First-principles data

compound; symmetry; case; theory; remark; result
reaction Ir(cyclo[CH2CH2CHCHCH2CHCHCH])(MeCp)* → Ir(MeCp)* + cyclo[CH2CH2CHCHCH2CHCHCH]* on Ir(100); -; -; harmonic transition-state theory on RPBE//rev-vdW-DF2; "close to its periodic image, so may depend on the cell's size; DFT didn't follow the whole path"; log10 of the backward rate constant in s⁻¹ (300 °C, per site at unit coverages) -13.0
tantalum at the Σ9 (221)[1-10] symmetric tilt grain boundary in fcc rhodium; -; one solute per 0.87 nm² of boundary area; DFT (r2SCAN); "only its sign was checked against measurements; the host has moments that may be an artifact"; "Rice-Wang change in the work of separation per solute atom (negative if embrittling) (solute at its most stable site on either fracture surface) -0.22 eV; change in the work of separation per area (solute at its most stable site on either fracture surface) -0.04 J/m²"
N penetration into Ti5Si3(0001) (Si/Ti termination); -; 2 N adatoms per cell (4.2 per nm²), the least tightly bound one going from its lowest-energy adsorbed state to its lowest-energy absorbed state up to 2.15 Å deep, the rest staying on the surface; RPBE on rescaled rev-vdW-DF2 geometries; "not checked against measurements; metastable, as a structure with one of the layer's atoms under the surface lies lower; a whole plane shifted sideways, so it may depend on the slab's size; a lower route may have been missed; not the effective barrier, as the route passes a lower minimum that would trap the atom"; energy of the saddle point relative to the starting site (without zero-point energy) 0.80 eV
ZrF4 (β polymorph), (-111) surface; -; reaction Zr(NMe2)3* + F* → Zr vacancy + ZrF(NMe2)3(g) at a top Zr atom (originally bonded to 6 F), simulation cell with a 1.80 nm² cross-section parallel to the surface; RPBE//r2SCAN+rVV10; "not checked against measurements; a state may be metastable"; desorption energy of the etch product -0.20 eV
a-InGaZnO (In:Ga:Zn = 2:3:1); -; O atom (neighbours Zn at 2.00 Å (which has 5 O), Zn at 2.02 Å (5 O), In at 2.14 Å (6 O), In at 2.21 Å (6 O)), melt-quench model no. 5, without defects, 1 eV smearing, energy calibration from the experimental ZnO peak position; r2SCAN with half a core hole; "not checked against measurements; a learned potential made the glass"; "peak cross-section of the O K-edge absorption (1st of 4 peaks) 0.75 Mb; peak cross-section of the O K-edge absorption (2nd of 4 peaks) 1.07 Mb; peak cross-section of the O K-edge absorption (3rd of 4 peaks) 0.78 Mb; peak cross-section of the O K-edge absorption (4th of 4 peaks) 0.37 Mb"
amorphous ternary oxide containing indium and gallium in a mole ratio of 2 to 1; -; "O atom (bonded to 3 In and 1 Ga; 3.51 Å from the defect) at an O vacancy with one H 4.4 Å away (charge +1; as H on metal; the missing O was bonded to 1 In and 2 Ga; the metals nearest to the vacant site are Ga at 2.1 Å, Ga at 2.5 Å, In at 2.7 Å, In at 3.1 Å and Ga at 3.2 Å)"; LAK on r2SCAN geometries; "such values missed their lab check; a learned potential made the glass"; quadrupole coupling C_Q of ¹⁷O 3.06 MHz
Al2O3 on (001)-oriented Si; -; "O atom (bonded to 3 Al at 1.76 to 1.99 Å; 2.4 Å from the defect's centre; 5.1 Å into the amorphous Al2O3 from the interface) at an O vacancy (charge 0; 6.7 Å into the amorphous Al2O3 from the interface) in a stack"; r2SCAN ΔSCF on HSE06 geometries; "atoms' shifts narrowly missed their lab check; one small model of the interface; includes a wider rearrangement of the stack"; core-level O 1s binding-energy shift (relative to the same atom without the defect) 0.06 eV
HfH(NH)Cl* → HfHCl* + NH* on Hf/N-terminated HfN(100); -; -; optB88-vdW//rev-vdW-DF2; the same calculation in rev-vdW-DF2 missed its lab check; activation barrier from the adsorbed reactant 2.31 eV
Si(111), with one F on each top Si atom; -; "Cl atom (in Cl3Zr; bonded to Zr; one of 3 alike) of reacted ZrCl4 (split into Cl3FZr (with F from the slab, on F) and Cl (on Si)), coverage 0.87 per nm²"; r2SCAN ΔSCF on r2SCAN+rVV10 geometries; "not checked against measurements; an idealized termination; other products may be lower"; "core-level Cl 2p3/2 binding-energy shift (relative to Cl bonded to Zr in gaseous ZrCl4) -0.96 eV; initial-state part of the Cl 2p3/2 shift (relative to Cl bonded to Zr in gaseous ZrCl4) 0.13 eV; final-state (screening) part of the Cl 2p3/2 shift (relative to Cl bonded to Zr in gaseous ZrCl4) -1.09 eV"
amorphous Nb2O5 network; -; reaction Nb-O + CH3OH → Nb-OCH3 + H-O of one molecule with one Nb-O bond, at the bond with the most stable TS found; r2SCAN on r2SCAN+rVV10 geometries; "barely checked against measurements; a learned potential made the glass; probably about 0.2 eV too low, to judge by coupled cluster on molecules; the search is unsure in glasses with a metal; the attacked bond doesn't fully break"; activation barrier (from the molecule's lowest state beside the bond) 0.28 eV
bare α-quartz SiO2(0001) with surface bonds closed into ≡Si–O–Si≡ bridges; -; one impact of a neutral 25 eV Kr atom, incident along the normal, aimed at a point 0.1 Å from the highest Si atom, on a line that passes 1.57 Å from O at the top and 1.51 Å from O 0.1 Å below the top, slab at 0 K, depths below the host's highest atom, negative above it; r2SCAN molecular dynamics; one trajectory, not a mean; "depth of the projectile (at 106.8 fs) -1.18 Å; depth of the projectile (at 147.7 fs) -1.75 Å"
alpha-alumina; -; C_Al defect, defect charge -1, conc. 1E20 cm-3, w/o free-carrier scattering, directional avg.; HSE06 (partly with r2SCAN force constants) + T-matrix and Boltzmann transport; "the same calculation in r2SCAN missed its lab check on dopants that give free carriers; the defect's scattering is probably a little low"; lattice thermal conductivity at 300 K (with only the defect's force-constant change) 27.5 W/(m K)
a shorted capacitor of wurtzite Al0.86B0.14N (0001) between N-ended WN(0001) electrodes; -; 8 cation planes thick, ordered alloy with zigzag chains of the rarer cation, NiAs-type WN strained to fit the film, abrupt single-domain model; HSE06 band edges on the r2SCAN+rVV10 line-up; "this method missed its lab check; the electrode is strained by up to 5.5%; an electrode reconstructed"; "electron barrier (interface that the polarization points away from) 4.37 eV; electron barrier (interface that the polarization points toward) 4.89 eV; hole barrier (interface that the polarization points away from) 1.55 eV; hole barrier (interface that the polarization points toward) 1.03 eV"
MgO (magnesium oxide); -; C_O defect, μ_tot(q = +1) = 3 μB, μ_tot(q = 0) = 2 μB; DFT (r2SCAN); "the carrier changes its orbital on the way; such barriers missed their lab check, and real ones can be far lower"; "Marcus capture barrier (electron capture at charge +1) 1.68 eV; classical capture barrier from the configuration-coordinate curves (hole capture at charge 0) 0.14 eV; Marcus capture barrier (hole capture at charge 0) 0.11 eV"
hexagonal NbN (niobium nitride); P-6m2; vacancy-mediated migration of Pd, replacing niobium, with a niobium-site vacancy as its partner; RPBE on r2SCAN geometries; "not checked against measurements; activation energies built on it missed their lab check"; "migration barrier (within the (001) plane) 2.08 eV; upper bound on the migration barrier (in all three dimensions) 3.03 eV; top of the highest hop in which the guest moves (above the lowest guest-vacancy pair) 1.69 eV"
triclinic ordered GeSe0.75S0.25; P-1; I_S defect, ordered phase of the alloy; DD-RSH-CAM + a hydrogenic model with r2SCAN's band mass; this method missed its lab check; "transition level above valence band (+1/0) 1.40 eV; transition level below conduction band (+1/0) 0.01 eV"